PET-MAD-S 1.6 (machine-learned potential) run on V2TiTaSi2 (space group P4mm, #99) finished: energy of mixing from TaVSi and TiVSi in the P4/nmm structure = -4.353 meV/atom